| crystal | space group | system | theory | remark | result |
|---|---|---|---|---|---|
| ZnF<sub>2</sub> (110) with one ZnF<sub>2</sub> unit added | - | ligand transfer F* + SiHCl(CH3)2 → Cl* + SiHF(CH3)2, which hands Cl to the added Zn atom (originally bonded to 5 F), 1.65 nm² supercell | RPBE//r²SCAN+rVV10 | not checked against measurements | energy of the most strongly bound state found relative to the separated reactants -0.98 eV |
| a-HfAl<sub>2</sub>O<sub>5</sub> | - | reaction Al-O + H2 → Al-H + H-O of one molecule with one Al-O bond, one representative bond, r = 1.79 Å, attacked atom Al (neighbors O ×4), leaving atom O (neighbors Al ×2, Hf ×2, angles to the bond 107°/109°/110°) | transition-state theory on r²SCAN+rVV10 | not checked against measurements; a learned potential made the glass; other bonds change too; may be several orders of magnitude too high; the search is unsure in glasses with a metal; the attacked bond doesn't fully break; no tunnelling or back reaction | log10(k/s⁻¹) at 25 °C, with the molecule already next to the bond -4.4; log10 of the rate in s⁻¹, normalized per bond, at the equilibrium gas loading for 1 bar and 25 °C -41.2 |
| clean 2×1-reconstructed Si<sub>0.25</sub>Ge<sub>0.75</sub>(001) surface | - | band of the rock of PH2 bonded to Si (one mode per cell) at the reacting site after the step PH3(g) → PH2* + H* (at the two atoms of one dimer (bare Si and bare Si)), 2.5 nm² surface cell | r²SCAN+rVV10 | the product may have lower forms | harmonic vibrational frequency 690 1/cm; harmonic band position after H → D exchange 509 1/cm |
| niobium cluster (n = 4) on a bare TiN(111) substrate with an titanium-terminated surface | - | most stable configuration found, no reaction with the surface | PBEsol | the same calculation in r2SCAN+rVV10 missed its lab check; includes a change of the slab's own moment; the slab's magnetism may be an artefact | energy gain per atom on clustering of isolated adatoms (positive if clustering is favorable) 1.02 eV; adatom detachment energy (one atom, final state an isolated adatom) 1.49 eV; energy per atom relative to the bulk metal 0.78 eV; ΔE of fission into supported clusters of size 2 and 2 0.88 eV |
| bare Cu(111) | - | W atom (in C5O5W; bonded to 5 C, and to 2 Cu of the surface) of the adsorbed product of the step W(CO)6 → W(CO)5* + CO*, coverage 1.14 per nm² | RPBE ΔSCF on r²SCAN+rVV10 geometries | its lab check passed, but had no case like this; its calibration, in a metal, may not carry over; the product may have lower forms; less sure for a transition metal in a compound | binding energy of the W 4f7/2 photoemission line (zero at the Fermi level, calibrated using one measured line) 31.29 eV |
| gaseous V(O)H2 | - | name: dihydridooxovanadium | binary-encounter-Bethe (BEB) theory on Hartree-Fock orbitals with an ωB97M-V threshold | not checked against measurements; its ionization threshold is unsure | Maxwellian electron-impact ionization rate coefficient at T<sub>e</sub> = 2 eV 1.2e-16 m³/s; Maxwellian electron-impact ionization rate coefficient at T<sub>e</sub> = 3 eV 1.1e-15 m³/s; Maxwellian electron-impact ionization rate coefficient at T<sub>e</sub> = 5 eV 7.5e-15 m³/s; Maxwellian electron-impact ionization rate coefficient at T<sub>e</sub> = 10 eV 4e-14 m³/s |
| YAG garnet | - | substitutional Rh on the Al site (RhAl), at the 16a Wyckoff position with 6 O nearest neighbours, average distance 1.92 Å | HSE06 | - | PL FWHM (300 K, electron capture, initial charge +1) 0.65 eV |
| cubic trinickel silicide | Pm-3m, No. 221 | vacancy-mediated Bi diffusion, Bi on an Ni site next to an Ni vacancy, the lowest-energy complex having Bi shifted to Si's site, μ limits set by elemental references or spontaneous vacancies, other phases excluded | RPBE on r²SCAN geometries | the same calculation in r2SCAN missed its lab check; an upper bound; diffusion in real samples may be far faster | activation energy of diffusion with equilibrium vacancies, Ni-rich 1.90 eV; activation energy of diffusion with equilibrium vacancies, Si-rich 1.33 eV |
| an O vacancy with added 2 H near the interface of amorphous ZrO2 on amorphous Al2O3 | - | 0.1 Å into the amorphous Al2O3 from interface 1 | TASK | one site in one model; the glass itself may hold the carrier; the same calculation in HSE06 missed its lab check | E(0/-1) − E<sub>V</sub>, with E<sub>V</sub> of amorphous ZrO<sub>2</sub> 4.28 eV |
| Sn-doped layered hexagonal ZnO with charge-compensating cation vacancies (Sn on 2.08%, vacancies on 2.08% of cation sites), layers held flat | - | fully relaxed Zn<sub>46</sub>SnO<sub>48</sub> supercell, one special quasi-random structure | HSE06 on r²SCAN+rVV10 geometries | this method missed its lab check | theoretical band gap (counting any defect levels) 2.71 eV |
| diffusive transport of phosphorus along the Σ3[1-10](112) symmetric tilt GB in molybdenum (bcc) | - | - | r2SCAN | this method missed its lab check | ΔE for moving the solute from its most stable bulk Mo site to the segregation site (negative = downhill) -0.47 eV |
| amorphous In-Ga-O with In:Ga = 1:5 | - | O atom (bonded to 1 In and 2 Ga; 3.08 Å from the defect) at an O vacancy (charge +2; the missing O was bonded to 1 In and 2 Ga; nearest metals Ga at 2.1 Å, In at 2.3 Å, Ga at 3.1 Å, Ga at 3.5 Å and In at 3.6 Å) | r2SCAN | not checked against measurements; a learned potential made the glass; without the cell's charged background, about 0.2 eV higher per unit of positive charge; with the core hole its sign may differ | O 1s XPS binding energy shift (initial-state approximation) referenced to the mean of all O sites in the defect-free film -0.53 eV; initial-state contribution to the O 1s binding energy shift, referenced to the same atom with no defect present -0.08 eV |
| In on Ti's site in amorphous Ru50Ti50 | - | mean over sites | PBEsol on r²SCAN geometries | the same calculation in r2SCAN missed its lab check; a learned potential made the glass; only 1 site gave a value; sites were chosen for an easy hop of the host's atom | activation energy of the vacancy hop relative to that of Ti itself (difference in barriers minus vacancy binding) 0.17 eV |
| monoclinic hafnium oxide | P2<sub>1</sub>/c, No. 14 | substitutional Zr on the Hf site neighboring substitutional Y on the Hf site (ZrHf–YHf), charge +1, spin 1, about C1 symmetry, nucleus: Y with 7 O at 2.16 to 2.37 Å, part of the defect, 2.37 Å from the atom with the most spin | r²SCAN on HSE06 geometries | the isotropic part lacks core polarization | A<sub>iso</sub>(⁸⁹Y) 2.43 MHz; anisotropic ⁸⁹Y hyperfine parameter b (A∥ = a + 2b) 0.19 MHz |
| m-zirconia | - | O vacancy neighboring substitutional Ge on the Zr site (VO–GeZr), charge -1, spin 1/2, on the O site with 3 Zr at a mean 2.09 Å, about C1 symmetry, nucleus: Zr with 6 O at 2.03 to 2.19 Å, 3.5 Å from the atom with the most spin | r²SCAN on HSE06 geometries | - | C<sub>Q</sub>(⁹¹Zr) -67.0 MHz; spin density integrated over the atom's Voronoi cell 0.075 electrons |
| Σ = 3 (111)/[1-10] symmetric tilt boundary in CsCl-structured RuAl | - | tensile test perpendicular to the GB plane at 0 K with fixed in-plane lattice parameters, 28-site bicrystal 4.2 Å wide at its narrowest, GBs 12 Å apart, E<sub>cut</sub> = 450 eV | r2SCAN | not checked against measurements; usually a few % past an instability | theoretical tensile strength from the maximum of the normal stress–strain curve 28.6 GPa |
| polar orthorhombic (Pca21) HfO2 with Y on 6.25% of the cation sites and compensating vacancies on 1.56% of the O sites | - | clamped to the polar phase's (111) plane at 0% biaxial strain, in its own lowest orientation, one quasi-random Hf30Y2O63 cell | HSE06 on r²SCAN+rVV10 geometries | not checked against measurements | theoretical band gap (counting any defect levels) 4.94 eV |
| Ta segregated to the Rh(111)/Ru(0001) coherent interface | - | solute coverage 1 atom per 0.75 nm², 1:1 coincidence cell, 0° rotation, Ru strained -0.6% and -0.6% | RPBE | the same calculation in r2SCAN missed its lab check; an idealized interface, with no sites tried inside the Ru; the conductor would break within itself first | Rice-Wang change in work of separation per solute atom, solute on the Ru fracture surface (negative if embrittling) 2.45 eV |
| a free-standing (001) film of 6 cation layers cut from antipolar orthorhombic (Pbca) Hf0.5Zr0.5O2 | - | indexed on a 10.0 × 5.2 × 5.1 Å cell, Hf and Zr in alternate planes, bare, doped with 2 Gd for Hf and 1 O vacancy per 53 Å² cell, dopants in the outermost cation layer | r²SCAN+rVV10 | not checked against measurements; includes a lasting rearrangement of the host | dopant-induced mean bond-vector change of cation layer 1 (layers counted from the face near the dopants) 0.75 Å; dopant-induced mean bond-vector change of cation layer 2 (layers counted from the face near the dopants) 0.34 Å; dopant-induced mean bond-vector change of cation layer 3 (layers counted from the face near the dopants) 0.13 Å; dopant-induced mean bond-vector change of cation layer 4 (layers counted from the face near the dopants) 0.03 Å; dopant-induced mean bond-vector change of cation layer 5 (layers counted from the face near the dopants) 0.02 Å; dopant-induced mean bond-vector change of cation layer 6 (layers counted from the face near the dopants) 0.01 Å |
| a 3-atom Fe cluster on β-Si3N4(10-10) with 4.5 NH2 and 4.5 NH per nm² | - | unreacted with the surface | r²SCAN+rVV10 | this method missed its lab check; may include a change of the surface itself; an atom lies within the surface; rests on an intact structure that is metastable against reacting with the surface; the flat form isn't level | E<sub>upright</sub>/heaped − E<sub>flat</sub> -0.05 eV |
| gallium arsenide | - | As vacancy neighboring substitutional Se on the As site (VAs–SeAs), net magnetization 0 μB (q = +2), 1 μB (q = +1) | r2SCAN | one charge is never the lowest (negative U); the pair isn't bound at some charges; such values missed their lab check | lattice relaxation energy in charge state +2, starting from the relaxed structure of charge state +1 0.51 eV; lattice relaxation energy in charge state +1, starting from the relaxed structure of charge state +2 0.52 eV |
| tetragonal niobium phosphide | I4<sub>1</sub>md, No. 109 | free-standing wire, 1.21 nm across and running along [100],, 24 atoms per unit cell, composition Nb<sub>12</sub>P<sub>12</sub>, T = 300 K, transport along the wire axis | PBEsol on rescaled r²SCAN geometries | not checked against measurements; functionals differ widely on its moments | conductivity relative to bulk at the same constant relaxation time 2.53 |
| gas-phase ligand-exchange reaction RuCl₂(CO)₃ + SiH₃N(CH₃)₂ → Ru(N(CH₃)₂)Cl(CO)₃ + SiH₃Cl | - | - | ωB97X-D3(BJ) | - | entropy of reaction at 298 K and 1 bar -25.4 J/(mol K); ZPE contribution to the enthalpy of reaction 1.4 kJ mol⁻¹ |
| non-crystalline In–Ga–Zn oxide with [In]:[Ga]:[Zn] = 10:1:1 | - | Ga atom (bonded to 5 O; 3.50 Å from the defect) at interstitial H (charge -1; as H on metal; nearest metals In at 1.8 Å, Zn at 2.7 Å, In at 2.9 Å, In at 3.3 Å and Ga at 3.3 Å) | LAK on r²SCAN geometries | such values missed their lab check; a learned potential made the glass; the structure isn't a minimum in HSE06; usually not the lowest form at this charge | ⁷¹Ga NMR quadrupolar coupling parameter C_Q 22.9 MHz |